Computed values

[harmonic transition-state theory on rev-vdW-DF2] Al(C2H5)2Cl(ads) → Al(C2H5)2(ads) + Cl(ads) on Al-terminated Al3Ta(110) (remark: this method missed its lab check on barriers): log10 of the forward rate constant in s⁻¹ (200 °C) = 7.6, log10 of the forward rate constant in s⁻¹ (300 °C) = 8.5, log10 of the forward rate constant in s⁻¹ (400 °C) = 9.2, log10 of the backward rate constant in s⁻¹ (300 °C, per site at unit coverages) = 11.5, log10 of the reaction probability per collision from the gas (300 °C) = 0.0
[HSE06] beta-Si3N4, Os on the Si site (Os_Si), lowest-energy structure taken separately for each charge (remark: the supercell may bias an open shell's anisotropy; not checked against measurements): slope of the formation energy with tensile biaxial strain in the (001) plane (charge +1, Fermi level at the valence band top) = -120 meV/%, slope of the formation energy with tensile strain under uniaxial stress along [100] (charge +1, Fermi level at the valence band top, minimum over orientations) = -81 meV/%, slope of the formation energy with tensile strain under uniaxial stress along [100] (charge +1, Fermi level at the valence band top, maximum over orientations) = 22 meV/%